Crystal; System; Method; Remark; Most negative segregation energy from an interstitial site in bulk Al3Sc (negative if segregation is favoured) [eV]
interstitial B at the Σ5 (310)[001] symmetric tilt grain boundary in L12 Al3Sc; one segregated atom for every 1.06 nm² of boundary; RPBE; not checked against measurements; -0.92